TiZnSb (space group P4/nmm)
functional: GGA-PBE
mass density: 6.63 g/cc
E_compound − E_competing phases: 178 meV per atom
cohesive energy: 3.19 eV per atom
Fermi-level density of states: 1.03 per eV per atom

LiInW2O8 (lithium indium double tungstate) (space group C2/c)
functional: HSE06 hybrid DFT
calculated smallest valence-to-conduction band separation at the same k-point: 4.86 eV
mass density: 7.36 g/cc
E_compound − E_competing phases: 6 meV per atom
measured: density = 7.31 g/cm³ (single crystal)

CoScTe (space group Pnma)
functional: r2SCAN meta-GGA
bulk elastic modulus: 98 GPa

LiPd3 (space group Pm-3m)
functional: GGA-PBE
mass density: 9.26 g/cc
E_compound − E_competing phases: -4 meV per atom
cohesive energy: 3.45 eV per atom
Fermi-level density of states: 1.14 per eV per atom

Na2SrCuF7 (space group Cmmm)
functional: r2SCAN meta-GGA
net spin moment: 0.00 μB/atom

KNbO2 (space group P63/mmc)
functional: the learned potential PET-MAD, at its own relaxed structure and not DFT's
MLIP-optimized volume: 12.69 Å³/atom
formation energy after relaxation with a machine-learned potential only: -2.344 eV per atom
ML-potential energy above competing phases at the potential's own optimised structure: -18 meV per atom

NdNbN2 (space group Fd-3m)
functional: GGA-PBE
mass density: 8.27 g/cc
Fermi-level density of states: 0.41 per eV per atom

Cs3Al4Rh2F21 (space group C2221)
functional: r2SCAN+rVV10
net spin moment: 0.00 μB/atom

ZrSe (space group P63/mmc)
functional: r2SCAN meta-GGA
calculated band-gap energy: 0.00 eV

Cd(NH3)I2 (space group R3m)
functional: optB86b-vdW
mass density: 3.72 g/cc
E_compound − E_competing phases: 42 meV per atom

PdIn (space group Pm-3m)
functional: r2SCAN meta-GGA
mass density: 10.54 g/cc
E_compound − E_competing phases: 6 meV per atom
cohesive energy: 3.82 eV per atom
Fermi-level density of states: 0.31 per eV per atom

SrSiO3 (space group Pm-3m)
functional: r2SCAN meta-GGA
mass density: 5.55 g/cc
cohesive energy: 5.99 eV per atom
measured: SrSiO3 (hexagonal SrSiO3): density = 3.65 g/cm³ (single crystal)